monoclinic BaSr2CaTe4 in No. 10 | DFT (PBEsol) | volume: 36.4 A^3/atom